First-principles data

compound & system & method & remark & core-level Zn 2p binding-energy shift (relative to its element's mean in the defect-free film) [eV] \\
\hline
amorphous InGaZnO$_{4}$ with a low mass density of 5.24 g cm⁻³ & Zn atom (neighbours O at 1.99, 2.00 and 2.03 Å; H at 1.73 Å; nearest metal Zn at 2.73 Å; 1.73 Å from the defect) at an O vacancy with one H 2.3 Å away (charge +1; as H on metal; the missing O was bonded to 1 In, 1 Ga and 1 Zn; the metals nearest to the vacant site are In at 2.1 Å, Zn at 2.4 Å, Ga at 3.3 Å, In at 3.5 Å and Zn at 3.7 Å) & LAK ΔSCF on r2SCAN geometries & not checked against measurements; a learned potential made the glass; includes a lasting rearrangement of the glass; without the cell's charged background, about 0.2 eV higher per unit of positive charge & 0.31 \\
amorphous Ga-Zn oxide (Ga:Zn = 1:5) & Zn atom (with a share of the trapped electrons; neighbours O at 1.99, 2.01 and 2.13 Å; nearest metal Zn at 2.48 Å; 1.72 Å from the defect) at an O vacancy holding one H (charge -1; as H on metal; the missing O was bonded to 4 Zn; nearest metals Zn at 1.6 Å, Zn at 1.7 Å, Zn at 1.7 Å, Zn at 2.2 Å and Zn at 3.5 Å) & LAK ΔSCF on r2SCAN geometries & not checked against measurements; a learned potential made the glass; metals trap two of the electrons, and in HSE06 such forms are almost never as stable as charge +1; without the cell's charged background, about 0.2 eV higher per unit of positive charge & 0.22 \\